At the PBEsol level, LaTlS2 (R-3m, #166) (P2/m order with 50% unlike pairs) shows a ΔE relative to the R-3m configuration of 0.000 meV per atom.
According to TM, Y2BiTe (P4/mmm) (remark: doubtful: it includes the strain energy of another functional's geometry) has a ΔE relative to the R-3m configuration of -5.737 meV per atom.
According to r2SCAN-L, ThBi (Imma) (remark: doubtful: it includes the strain energy of another functional's geometry) has a ΔE relative to the R-3m configuration of -71.05 meV per atom.
According to SevenNet-0 (machine-learned potential), Zr3TaSe8 (P2/m) (remark: doubtful: it includes the strain energy of another functional's geometry) has a ΔE relative to the R-3m configuration of 2.585 meV per atom.